Computed values

[DFT (r2SCAN)] w-InN, Ni in an interstitial position: distance from the Ni atom to its nearest neighbour, N (charge +2) = 1.95 Å
[DD-RSH-CAM] YAl3N4 (space group Cm), Ni on Al's site, an ordered alloy, on the 2a site with 4 N neighbours at a mean 1.96 Å: distance from the Ni atom to its nearest neighbour, N (charge +5) = 1.98 Å, displacement of the Ni atom from the lattice site (charge +5) = 1.44 Å, distance from the Ni atom to its nearest neighbour, N (charge +4) = 1.97 Å, displacement of the Ni atom from the lattice site (charge +4) = 1.23 Å, distance from the Ni atom to its nearest neighbour, N (charge -1) = 2.06 Å, displacement of the Ni atom from the lattice site (charge -1) = 0.30 Å
[hybrid DFT (HSE06)] wurtzite GaN (space group P63mc), Ni on Ga's site: distance from the Ni atom to its nearest neighbour, N (charge -1) = 2.00 Å, displacement of the Ni atom from the lattice site (charge -1) = 0.06 Å
[hybrid DFT (HSE06)] monoclinic ordered Ga0.125Al0.875N (space group Cm), substitutional Ni impurity at the Al site, an ordered alloy, on the 2a site with 4 N neighbours at a mean 1.90 Å: distance from the Ni atom to its nearest neighbour, N (charge +1) = 1.88 Å, displacement of the Ni atom from the lattice site (charge +1) = 0.03 Å, distance from the Ni atom to its nearest neighbour, N (charge 0) = 1.93 Å, displacement of the Ni atom from the lattice site (charge 0) = 0.00 Å, distance from the Ni atom to its nearest neighbour, N (charge -1) = 2.01 Å, displacement of the Ni atom from the lattice site (charge -1) = 0.04 Å